DFT results

ZrTiV₂Si₈ [C222]
functional: PET-OMAD-S (machine-learned potential)
GH: 107.7 GPa
E_VRH: 260.0 GPa
Γ-point frequency of the computational cell's topmost phonon branch: 451.6 cm^-1
ΔH_mix relative to TiVSi₄ (F222) and ZrVSi₄ (F222): 2.406 meV atom⁻¹
Voigt-Reuss-Hill Poisson ratio ν_VRH: 0.207
isotropic aggregate VP: 7.893 km/s

Bi2Sc2S3Te3 [Cm]
functional: PET-OMat-S+D3(BJ) (machine-learned potential)
GH: 23.99 GPa
E_VRH: 59.10 GPa
Γ-point frequency of the computational cell's topmost phonon branch: 275.4 cm^-1

Mg4SSeTe2 [Pmm2]
functional: PET-MAD-S 1.6+D3(BJ) (machine-learned potential)
GH: 16.42 GPa
E_VRH: 43.87 GPa
Γ-point frequency of the computational cell's topmost phonon branch: 336.1 cm^-1

TaVTe4Se4 [P2]
functional: PET-OMat-S (machine-learned potential)
GH: 23.41 GPa
E_VRH: 58.92 GPa
Γ-point frequency of the computational cell's topmost phonon branch: 263.8 cm^-1
ΔH_mix relative to TaVTe₈ (P422) and TaVSe₈ (P422): -17.56 meV atom⁻¹

Zr₄PtPd₃Si₂Ge₂ [Pm]
functional: PET-OMat-S (machine-learned potential)
GH: 77.33 GPa
E_VRH: 199.0 GPa
Γ-point frequency of the computational cell's topmost phonon branch: 342.0 cm^-1
ΔH_mix relative to Zr₄PtPd₃Si₄ (Pm) and Zr₄PtPd₃Ge₄ (Pm): -4.904 meV atom⁻¹

RuCoNiSi₆ [Imm2]
functional: PET-OMat-S (machine-learned potential)
GH: 43.43 GPa
E_VRH: 119.7 GPa
Voigt-Reuss-Hill Poisson ratio ν_VRH: 0.378
isotropic aggregate VP: 6.545 km/s
transverse acoustic velocity vT in polycrystalline form: 2.899 km/s
Debye temperature from elastic constants: 405.9 K

BaPbZr₂O₆ [Pmm2]
functional: BLYP
GH: 58.71 GPa
E_VRH: 149.9 GPa

Pb₄Sn₄S₄Te₃Se [R3m]
functional: PET-OMat-S (machine-learned potential)
GH: 17.47 GPa
E_VRH: 44.68 GPa
single-crystal elastic constant C11: 60.87 GPa
single-crystal elastic constant C12: 21.48 GPa
single-crystal elastic constant C13: 25.47 GPa
single-crystal elastic constant C33: 40.66 GPa